Calculated properties

With r²SCAN+D4, we obtain for B8 AlP a near-Fermi-level density of states (DOS, window half-width ≈ 0.4 eV) of 0.154 states/eV per atom.
Calculations on the As_C defect (site 1 of 3) in monoclinic B₄C (Cm, no. 8) (1-in-12 replacement) with DFT (r2SCAN) yield a substitutional energy of 4.25 eV.
Calculations on trigonal LiNaS₄V₂ (P3̄m1, no. 164) with evGW@r²SCAN yield a theoretical band gap of 0.87 eV.
With DFT (PBEsol), we obtain for the (010) surface of CoNiTe4 (C2/m) (5.7 Å film) a mean nearest-neighbour distance of 2.463 Å, a film thickness t from the outermost nuclear positions of 3.999 Å and a shortest interatomic contact of 2.414 Å.
Calculations on trigonal GaSr₃Zn₂ (P3̄m1, no. 164) with DFT (PBEsol) yield a near-Fermi-level density of states (DOS, window half-width ≈ 0.4 eV) of 0.639 states/eV per atom.
With OFR2, we obtain for a neutral Ca-on-Rh antisite in Ca2RhIn3 (R-3m) (24-atom cell) a near-Fermi-level density of states (DOS, window half-width ≈ 0.4 eV) of 0.503 states/eV per atom.
Calculations on Pb4Zr3TiO12 (Cm) with DFT (PBEsol) yield a mean electronic dielectric constant ε∞ of 6.268 and a directionally averaged long-wavelength refractive index of 2.504.
Calculations on the V_Nb⁰ defect in tetragonal CaIr₂NbTi (I4̄m2, no. 119) (25-atom supercell, elemental reference states) with MACE-MPA-0 (machine-learned potential) yield a formation enthalpy of 2.41 eV.
With PET-OMat-S (machine-learned potential), we obtain for the Cᵢ⁰ defect in orthorhombic Al₂Mn (Fddd, no. 70) (supercell of 24 atoms, under aluminum-rich conditions) a formation enthalpy of 0.63 eV.
With DFT (r2SCAN), we obtain for the N_S defect (site 1 of 3) in monoclinic Nb₂PdS₆ (C2/m, no. 12) (1-in-18 replacement) (remark: doubtful: it includes the strain energy of another functional's geometry) a substitutional energy of 2.28 eV.
Calculations on the (311) surface of PtAg3 (Pm-3m) (3.6 Å film) with HSE03 yield a theoretical band gap of 0.00 eV.
Calculations on the Br_At defect in cubic AtFr (Pm3̄m, no. 221) (1-in-16 replacement) with DD-RSH-CAM yield a theoretical largest Eg near the Fermi energy of 4.423 eV and a theoretical E_gap (HOMO-LUMO) of 4.423 eV.
With SevenNet-l3i5+D3(BJ) (machine-learned potential), we obtain for the (11-20) surface of YCuS2 (P3m1) (3.9 Å film) a γ_surf of 0.82 J m⁻².
Calculations on orthorhombic AsMgRu (Pnma, no. 62) with r²SCAN+D3(BJ)-ATM yield a near-Fermi-level density of states (DOS, window half-width ≈ 0.4 eV) of 0.418 states/eV per atom.
With DFT (r2SCAN), we obtain for the Ga_Mg defect in orthorhombic BaH₄Mg (Cmcm, no. 63) (1-in-8 replacement) a lattice constant a of 4.207 Å, a unit-cell parameter b of 13.68 Å, a c lattice constant of 5.656 Å, a mean distance between the dopant and its 6 nearest neighbours of 1.929 Å and an atomic volume change ΔΩ/Ω0 of 0.447 %.
Calculations on hexagonal AgIn₃Pt₂Y₃ (P6̄2m, no. 189) with hybrid DFT (HSE06) yield a theoretical band gap of 0.00 eV.
Calculations on orthorhombic CdMgSSe (Pmc2₁, no. 26) with DFT (r2SCAN) yield a G_Hill of 17.21 GPa, a VRH Young's modulus of 46.82 GPa, a Poisson's ratio (Hill) of 0.360, a polycrystalline longitudinal sound velocity of 4.434 km/s, a S-wave velocity of the polycrystalline material of 2.073 km/s and a Debye temperature from elastic wave velocities of 235.5 K.
Calculations on the Nᵢ⁰ defect in monoclinic HfN₄Ti₅V₂ (Pm, no. 6) (36-atom supercell, elemental reference states) with r²SCAN+SOC yield a formation enthalpy of -2.75 eV.
Calculations on the In_Sr defect in tetragonal perovskite O₃RuSr (I4/mcm, no. 140) (1-in-8 replacement) with DFT (r2SCAN) yield a lattice constant a of 5.506 Å, a c lattice constant of 7.929 Å, a mean distance between the dopant and its 12 nearest neighbours of 2.726 Å and an atomic volume change ΔΩ/Ω0 of -0.890 %.
With DFT (r2SCAN), we obtain for BaIrGa2 (R-3m) an atomic volume of 23.7 Å^3/atom.
Calculations on orthorhombic AlCs₂F₂H₃ (Amm2, no. 38) with DFT (LDA) (remark: doubtful: it includes the strain energy of another functional's geometry) yield a ΔH_mix relative to Cs₂AlF₅ (P4/mmm) and Cs₂AlH₅ (P4/mmm) of 23.31 meV/atom.
With hybrid DFT (HSE06), we obtain for monoclinic Al₂BaNb₂O₁₀Sr (C2, no. 5) an atomic volume of 13.6 Å^3/atom.
Calculations on a sheet of VSe2 (P-6m2) (1 layer) with PBEsol+DMFT yield a maximum long-time d-shell magnetic moment in the paramagnetic phase of 0.618 μ_B, a largest instantaneous d-electron local moment of 1.866 μ_B and a quasi-particle mass in units of the bare band mass of 1.658.
Calculations on a tetragonal CdGeK₂O₄(100) slab (I4̄, no. 82) (11.8 Å thick film) with DFT (r2SCAN) yield a mean nearest-neighbour distance of 2.026 Å, a film thickness t from the outermost nuclear positions of 10.33 Å and a shortest interatomic contact of 1.703 Å.